DFT results

* Rb3NaMo2O8 (#164): DFT (r2SCAN) B/G ratio 1.77, compressional wave velocity 3.64 km s⁻¹, shear-wave speed c_s 2.07 km s⁻¹, average acoustic velocity 2.30 km s⁻¹, θ_Debye 259 K, κ_min 0.62 W/mK
* SrCa8Bi6 (#148): r2SCAN+rVV10 B/G ratio 2.02, compressional wave velocity 3.18 km s⁻¹, shear-wave speed c_s 1.74 km s⁻¹, average acoustic velocity 1.94 km s⁻¹, θ_Debye 175 K, κ_min 0.34 W/mK
* Ba9Nb10O30 (P-1): DFT (r2SCAN) (remark: metallic, and in good metals electrons carry most of the heat) B/G ratio 1.81, compressional wave velocity 7.10 km s⁻¹, shear-wave speed c_s 4.01 km s⁻¹, average acoustic velocity 4.46 km s⁻¹, θ_Debye 552 K, κ_min 1.5 W/mK
* CuNbS3 (#62): DFT (r2SCAN) B/G ratio 1.79, compressional wave velocity 4.40 km s⁻¹, shear-wave speed c_s 2.49 km s⁻¹, average acoustic velocity 2.77 km s⁻¹, θ_Debye 304 K, κ_min 0.71 W/mK
* BaMg6Zn2 (P4/mmm): DFT (r2SCAN) (remark: metallic, and in good metals electrons carry most of the heat) B/G ratio 1.95, compressional wave velocity 4.47 km s⁻¹, shear-wave speed c_s 2.46 km s⁻¹, average acoustic velocity 2.75 km s⁻¹, θ_Debye 282 K, κ_min 0.62 W/mK
* emplectite (BiCuS2): r2SCAN+rVV10 B/G ratio 2.29, compressional wave velocity 3.86 km s⁻¹, shear-wave speed c_s 2.03 km s⁻¹, average acoustic velocity 2.27 km s⁻¹, θ_Debye 242 K, κ_min 0.57 W/mK
* NaLuCl4 (#60): r2SCAN+rVV10 B/G ratio 2.14, compressional wave velocity 3.19 km s⁻¹, shear-wave speed c_s 1.71 km s⁻¹, average acoustic velocity 1.91 km s⁻¹, θ_Debye 192 K, κ_min 0.42 W/mK
* LiFeSiO4 (#7): r2SCAN+U B/G ratio 2.13, compressional wave velocity 5.80 km s⁻¹, shear-wave speed c_s 3.11 km s⁻¹, average acoustic velocity 3.48 km s⁻¹, θ_Debye 454 K, κ_min 1.3 W/mK
* AuV2Te6 (#12): r2SCAN+rVV10 (remark: metallic, and in good metals electrons carry most of the heat) B/G ratio 1.78, compressional wave velocity 3.08 km s⁻¹, shear-wave speed c_s 1.75 km s⁻¹, average acoustic velocity 1.94 km s⁻¹, θ_Debye 194 K, κ_min 0.41 W/mK
* Ca2IrPdSn4 (Amm2): DFT (r2SCAN) (remark: metallic, and in good metals electrons carry most of the heat) B/G ratio 2.10, compressional wave velocity 3.88 km s⁻¹, shear-wave speed c_s 2.10 km s⁻¹, average acoustic velocity 2.34 km s⁻¹, θ_Debye 246 K, κ_min 0.56 W/mK
* Yb4MgPd (#216): DFT (r2SCAN) (remark: metallic, and in good metals electrons carry most of the heat) B/G ratio 2.19, compressional wave velocity 2.68 km s⁻¹, shear-wave speed c_s 1.43 km s⁻¹, average acoustic velocity 1.59 km s⁻¹, θ_Debye 155 K, κ_min 0.33 W/mK
* CoRh6Zn (#12): DFT (r2SCAN) (remark: metallic, and in good metals electrons carry most of the heat) B/G ratio 2.07, compressional wave velocity 5.90 km s⁻¹, shear-wave speed c_s 3.19 km s⁻¹, average acoustic velocity 3.56 km s⁻¹, θ_Debye 447 K, κ_min 1.2 W/mK
* SrHfN2 (#129): DFT (r2SCAN) B/G ratio 2.57, compressional wave velocity 5.02 km s⁻¹, shear-wave speed c_s 2.54 km s⁻¹, average acoustic velocity 2.85 km s⁻¹, θ_Debye 332 K, κ_min 0.86 W/mK
* Ca2RhPdZn (#44): DFT (r2SCAN) (remark: metallic, and in good metals electrons carry most of the heat) B/G ratio 2.38, compressional wave velocity 4.52 km s⁻¹, shear-wave speed c_s 2.34 km s⁻¹, average acoustic velocity 2.62 km s⁻¹, θ_Debye 285 K, κ_min 0.68 W/mK
* ScNiRuGa (F-43m): DFT (r2SCAN) (remark: metallic, and in good metals electrons carry most of the heat) B/G ratio 2.14, compressional wave velocity 5.80 km s⁻¹, shear-wave speed c_s 3.11 km s⁻¹, average acoustic velocity 3.48 km s⁻¹, θ_Debye 428 K, κ_min 1.1 W/mK
* Na2NpPuN4 (P2/m): DFT (r2SCAN) B/G ratio 2.14, compressional wave velocity 4.35 km s⁻¹, shear-wave speed c_s 2.33 km s⁻¹, average acoustic velocity 2.60 km s⁻¹, θ_Debye 316 K, κ_min 0.83 W/mK
* Ag4Zn3In (Immm): DFT (r2SCAN) (remark: metallic, and in good metals electrons carry most of the heat) B/G ratio 4.26, compressional wave velocity 3.60 km s⁻¹, shear-wave speed c_s 1.52 km s⁻¹, average acoustic velocity 1.72 km s⁻¹, θ_Debye 200 K, κ_min 0.56 W/mK
* BaZrPd2Sb2 (#164): r2SCAN+rVV10 (remark: metallic, and in good metals electrons carry most of the heat) B/G ratio 3.63, compressional wave velocity 3.69 km s⁻¹, shear-wave speed c_s 1.66 km s⁻¹, average acoustic velocity 1.87 km s⁻¹, θ_Debye 191 K, κ_min 0.46 W/mK
* Sc5Co4Pt (#123): DFT (r2SCAN) (remark: metallic, and in good metals electrons carry most of the heat) B/G ratio 1.69, compressional wave velocity 5.34 km s⁻¹, shear-wave speed c_s 3.07 km s⁻¹, average acoustic velocity 3.41 km s⁻¹, θ_Debye 403 K, κ_min 1.0 W/mK
* Ba4Au3Ga (#25): DFT (r2SCAN) (remark: metallic, and in good metals electrons carry most of the heat) B/G ratio 2.64, compressional wave velocity 2.48 km s⁻¹, shear-wave speed c_s 1.24 km s⁻¹, average acoustic velocity 1.39 km s⁻¹, θ_Debye 128 K, κ_min 0.26 W/mK
* Mo2Fe3Ge (#166): DFT (r2SCAN) (remark: metallic, and in good metals electrons carry most of the heat) B/G ratio 1.85, compressional wave velocity 6.25 km s⁻¹, shear-wave speed c_s 3.50 km s⁻¹, average acoustic velocity 3.90 km s⁻¹, θ_Debye 491 K, κ_min 1.3 W/mK
* Mn4SiO7 (#173): r2SCAN+U B/G ratio 2.35, compressional wave velocity 6.79 km s⁻¹, shear-wave speed c_s 3.54 km s⁻¹, average acoustic velocity 3.96 km s⁻¹, θ_Debye 525 K, κ_min 1.5 W/mK
* Hf2AuSi2 (#127): DFT (r2SCAN) (remark: metallic, and in good metals electrons carry most of the heat) B/G ratio 2.10, compressional wave velocity 4.66 km s⁻¹, shear-wave speed c_s 2.51 km s⁻¹, average acoustic velocity 2.81 km s⁻¹, θ_Debye 326 K, κ_min 0.82 W/mK
* LaMg6Zn2 (#123): DFT (r2SCAN) (remark: metallic, and in good metals electrons carry most of the heat) B/G ratio 1.89, compressional wave velocity 4.83 km s⁻¹, shear-wave speed c_s 2.69 km s⁻¹, average acoustic velocity 2.99 km s⁻¹, θ_Debye 315 K, κ_min 0.71 W/mK
* La5Sb4S (#71): r2SCAN+rVV10 (remark: metallic, and in good metals electrons carry most of the heat) B/G ratio 1.74, compressional wave velocity 4.20 km s⁻¹, shear-wave speed c_s 2.40 km s⁻¹, average acoustic velocity 2.66 km s⁻¹, θ_Debye 247 K, κ_min 0.49 W/mK
* Pt6AuAl (#123): DFT (r2SCAN) (remark: metallic, and in good metals electrons carry most of the heat) B/G ratio 4.27, compressional wave velocity 4.09 km s⁻¹, shear-wave speed c_s 1.73 km s⁻¹, average acoustic velocity 1.95 km s⁻¹, θ_Debye 234 K, κ_min 0.68 W/mK
* Y4OsBr4 (C2/c): r2SCAN+rVV10 B/G ratio 1.98, compressional wave velocity 3.53 km s⁻¹, shear-wave speed c_s 1.94 km s⁻¹, average acoustic velocity 2.16 km s⁻¹, θ_Debye 211 K, κ_min 0.44 W/mK
* ErCd2 (#191): DFT (r2SCAN) (remark: metallic, and in good metals electrons carry most of the heat) B/G ratio 1.80, compressional wave velocity 3.49 km s⁻¹, shear-wave speed c_s 1.97 km s⁻¹, average acoustic velocity 2.19 km s⁻¹, θ_Debye 228 K, κ_min 0.50 W/mK
* Mg5Pt2 (#72): DFT (r2SCAN) (remark: metallic, and in good metals electrons carry most of the heat) B/G ratio 2.78, compressional wave velocity 4.23 km s⁻¹, shear-wave speed c_s 2.08 km s⁻¹, average acoustic velocity 2.34 km s⁻¹, θ_Debye 265 K, κ_min 0.68 W/mK
* Sc2Cu2Zn3 (#12): DFT (r2SCAN) (remark: metallic, and in good metals electrons carry most of the heat) B/G ratio 2.28, compressional wave velocity 5.05 km s⁻¹, shear-wave speed c_s 2.66 km s⁻¹, average acoustic velocity 2.97 km s⁻¹, θ_Debye 353 K, κ_min 0.92 W/mK
* CrAsSe (#29): DFT (r2SCAN) B/G ratio 1.48, compressional wave velocity 5.35 km s⁻¹, shear-wave speed c_s 3.19 km s⁻¹, average acoustic velocity 3.53 km s⁻¹, θ_Debye 393 K, κ_min 0.91 W/mK
* RuW2Se4 (#2): DFT (r2SCAN) B/G ratio 1.52, compressional wave velocity 3.32 km s⁻¹, shear-wave speed c_s 1.97 km s⁻¹, average acoustic velocity 2.18 km s⁻¹, θ_Debye 232 K, κ_min 0.52 W/mK